First-principles data

formula & symmetry & theory & remark & highest Γ-point phonon frequency [1/cm] \\
\hline
Sr$_2$CdSeO$_6$ & #225 & PBEsol & without LO-TO splitting & 737 \\
RhCo3Al4 & P4/mmm & MACE-MPA-0 (machine-learned potential) & without LO-TO splitting & 373 \\
Ca2HfSnPN3 & Pm & MACE-MPA-0 (machine-learned potential) & without LO-TO splitting & 559 \\
CoPtNi$_2$Si$_5$ & #156 & PET-OMat-S (machine-learned potential) & without LO-TO splitting & 397 \\